Computed values

Calculations on a shorted capacitor of polar (Pca21) Hf0.5Zr0.5O2 (001) between Ti-ended TiN(111) electrodes (8 cation planes thick, ordered alloy, rock-salt TiN strained to fit the film, abrupt single-domain model, polarization counted from cubic fluorite, polarized from bottom to top, with one O moved from the film's outermost layer into the electrode at the bottom interface, one per 79 Å², neutral cell, planes counted from the interface that the polarization points away from) with r²SCAN+rVV10 (remark: not checked against measurements; an electrode reconstructed; the vacancy moved or changed its form; the defect is spread over several sites; the film became distorted at an interface) yield a layer-resolved out-of-plane cation–anion polar shift (cation layer 2) of 0.25 Å, a layer-resolved out-of-plane cation–anion polar shift (cation layer 3) of 0.26 Å, a layer-resolved out-of-plane cation–anion polar shift (cation layer 4) of 0.26 Å, a layer-resolved out-of-plane cation–anion polar shift (cation layer 5) of 0.26 Å, a layer-resolved out-of-plane cation–anion polar shift (cation layer 6) of 0.26 Å and a layer-resolved out-of-plane cation–anion polar shift (cation layer 7) of 0.17 Å.
With r²SCAN+rVV10, we obtain for a short-circuited TaN(110)/Hf0.5Zr0.5O2(001)/TaN(110) capacitor with a ferroelectric Pca2_1 film (8 cation planes thick, ordered alloy, rock-salt TaN strained to fit the film, abrupt single-domain model, polarization counted from cubic fluorite, planes counted from the interface that the polarization points away from) (remark: not checked against measurements) a layer-resolved out-of-plane cation–anion polar shift (cation layer 2) of 0.21 Å, a layer-resolved out-of-plane cation–anion polar shift (cation layer 3) of 0.25 Å, a layer-resolved out-of-plane cation–anion polar shift (cation layer 4) of 0.25 Å, a layer-resolved out-of-plane cation–anion polar shift (cation layer 5) of 0.25 Å, a layer-resolved out-of-plane cation–anion polar shift (cation layer 6) of 0.25 Å and a layer-resolved out-of-plane cation–anion polar shift (cation layer 7) of 0.26 Å.
Calculations on a shorted metal-ferroelectric-metal structure of Pca2_1 Hf0.5Zr0.5O2(001) with Mo(110) as top and bottom electrodes (8 cation planes thick, ordered alloy, bcc Mo strained to fit the film, single domain, polarization counted from cubic fluorite, with Si in place of all the outermost cations at its top interface, polarized away from the top interface, planes counted from the interface that the polarization points away from) with r²SCAN+rVV10 (remark: not checked against measurements) yield a layer-resolved out-of-plane cation–anion polar shift (cation layer 2) of 0.22 Å, a layer-resolved out-of-plane cation–anion polar shift (cation layer 3) of 0.26 Å, a layer-resolved out-of-plane cation–anion polar shift (cation layer 4) of 0.28 Å, a layer-resolved out-of-plane cation–anion polar shift (cation layer 5) of 0.28 Å, a layer-resolved out-of-plane cation–anion polar shift (cation layer 6) of 0.29 Å and a layer-resolved out-of-plane cation–anion polar shift (cation layer 7) of 0.28 Å.